Q: What does r2SCAN give for PbTi2SnO6 (P4mm) (-0.75% biaxial strain in the (110) plane) (remark: doubtful)?
A: The effective mass of electrons is 1.02 mₑ.

Q: What does PBEsol give for orthorhombic Zr₂FeLiO₆ (#38) (remark: not the ground state)?
A: The formation energy from the elements is -2.38 eV per atom.